Calculated properties

- tetragonal PbTiO3(001) thin film (space group P4mm) with aluminum (001) top and bottom electrodes shorted together, 16 cation planes thick, ending in TiO2 below and PbO above, fcc Al strained to fit the film, abrupt single-domain model, polarized toward the top interface, planes counted from the interface that the polarization points away from: r²SCAN+rVV10 (remark: not checked against measurements) g(E_F) for cation layer 7 0.039 per eV per cation, g(E_F) for cation layer 8 0.00014 per eV per cation, g(E_F) for cation layer 9 0.0079 per eV per cation, g(E_F) for cation layer 10 3e-05 per eV per cation, g(E_F) for cation layer 11 0.0013 per eV per cation, g(E_F) for cation layer 12 0.00019 per eV per cation
- (001)-oriented polar orthorhombic Hf0.5Zr0.5O2 (space group Pca2_1) between short-circuited titanium-terminated TiN(111) electrodes, 8 cation planes thick, ordered alloy, rock-salt TiN strained to fit the film, abrupt single-domain model, polarization counted from cubic fluorite, with Al in place of the metal of the electrode's first plane at its top interface, polarized away from the top interface, planes counted from the interface that the polarization points away from: r²SCAN+rVV10 (remark: not checked against measurements; the film became distorted at an interface) g(E_F) for cation layer 7 0.058 per eV per cation, g(E_F) for cation layer 8 0.26 per eV per cation
- (001)-oriented polar orthorhombic HfO2 (space group Pca2_1) between short-circuited titanium-terminated TiN(111) electrodes, 8 cation planes thick, rock-salt TiN strained to fit the film, abrupt single-domain model, polarization counted from cubic fluorite, with 1/2 O added and 1/2 H added for each outermost cation at its top interface, polarized away from the top interface, planes counted from the interface that the polarization points away from: r²SCAN+rVV10 (remark: not checked against measurements) g(E_F) for cation layer 7 0.018 per eV per cation, g(E_F) for cation layer 8 0.28 per eV per cation
- wurtzite-type Al0.67Sc0.33N(0001) capacitor with Ti-terminated TiN(111) electrodes at zero bias, 8 cation planes thick, ordered alloy with zigzag chains of the rarer cation, rock-salt TiN strained to fit the film, abrupt single-domain model, with W in place of the metal of the electrode's first plane at its top interface, polarized away from the top interface, planes counted from the interface that the polarization points away from: r²SCAN+rVV10 (remark: not checked against measurements; the electrode is strained by up to 5.6%; an electrode reconstructed) g(E_F) for cation layer 7 0.0090 per eV per cation, g(E_F) for cation layer 8 0.040 per eV per cation
- orthorhombic (Pca2_1) Hf0.5Zr0.5O2(001) ferroelectric capacitor with Mo(110) electrodes at zero bias, 8 cation planes thick, ordered alloy, bcc Mo strained to fit the film, single domain, polarization counted from cubic fluorite, with Ge in place of all the outermost cations at its top interface, polarized away from the top interface, planes counted from the interface that the polarization points away from: r²SCAN+rVV10 (remark: not checked against measurements; an interface reacted; the film became distorted at an interface) g(E_F) for cation layer 7 0.0069 per eV per cation, g(E_F) for cation layer 8 0.15 per eV per cation
- (001)-oriented polar orthorhombic Hf0.5Zr0.5O2 (space group Pca2_1) between short-circuited oxygen-terminated IrO2(100) electrodes, 8 cation planes thick, ordered alloy, rutile IrO2 strained to fit the film, abrupt single-domain model, polarization counted from cubic fluorite, with 1 O added for each outermost cation at its top interface, polarized toward the top interface, planes counted from the interface that the polarization points away from: r²SCAN+rVV10 (remark: not checked against measurements) g(E_F) for cation layer 7 0.0056 per eV per cation, g(E_F) for cation layer 8 0.046 per eV per cation
- wurtzite Al0.67Sc0.33N(0001) capacitor with short-circuited Pt(111) electrodes, 8 cation planes thick, ordered alloy with zigzag chains of the rarer cation, fcc Pt strained to fit the film, abrupt single-domain model, with Mo in place of the metal of the electrode's first plane at its top interface, polarized toward the top interface, planes counted from the interface that the polarization points away from: r²SCAN+rVV10 (remark: not checked against measurements; an electrode reconstructed) g(E_F) for cation layer 7 0.0095 per eV per cation, g(E_F) for cation layer 8 0.041 per eV per cation
- wurtzite-type ZnO(0001) capacitor with Zr-terminated ZrN(111) electrodes at zero bias, 8 cation planes thick, rock-salt ZrN strained to fit the film, single domain, planes counted from the interface that the polarization points away from: r²SCAN+rVV10 (remark: not checked against measurements; an interface reacted) g(E_F) for cation layer 7 0.041 per eV per cation, g(E_F) for cation layer 8 0.15 per eV per cation
- wurtzite Zn0.67Mg0.33O(0001) capacitor with B-terminated TiB2(0001) electrodes under short-circuit boundary conditions, 8 cation planes, zigzag-chain ordered alloy of the minority cation, AlB2-type TiB2 clamped to the film's in-plane lattice parameter, abrupt single-domain supercell, planes numbered from the interface facing the tail of P: r²SCAN+rVV10 (remark: not checked against measurements; the electrode is strained by up to 7.3%; an electrode reconstructed) g(E_F) for cation layer 7 0.0067 per eV per cation, g(E_F) for cation layer 8 0.029 per eV per cation
- orthorhombic (Pca2_1) HfO2(001) ferroelectric capacitor with W(110) electrodes at zero bias, 8 cation planes thick, bcc W strained to fit the film, abrupt single-domain model, polarization counted from cubic fluorite, with 1/2 H added for each outermost cation at its top interface, polarized toward the top interface, planes counted from the interface that the polarization points away from: r²SCAN+rVV10 (remark: not checked against measurements) g(E_F) for cation layer 7 0.0072 per eV per cation, g(E_F) for cation layer 8 0.20 per eV per cation